DFT results

Within DD-r2SCAN, a Mg_Si-F_O pair in α-quartz silicon(IV) oxide (P3221) (spin-polarized, total moment 0 μB at charge state +1 and 1 μB at charge state 0) (remark: it has rearranged away from the named sites; a lower electronic state was found; one vibration describes it poorly; such values missed their lab check) is found to have a Huang–Rhys factor S for relaxation in charge state +1 from the geometry of charge state 0 of 68, an effective vibrational energy ħΩ of the charge +1 state along the +1/0 configuration coordinate of 53 meV, a Huang–Rhys factor S for relaxation in charge state 0 from the geometry of charge state +1 of 220, an effective vibrational energy ħΩ of the charge 0 state along the +1/0 configuration coordinate of 28 meV and a photoluminescence linewidth at 0 K for recombination of a conduction-band electron with the defect in charge state +1 of 1.01 eV.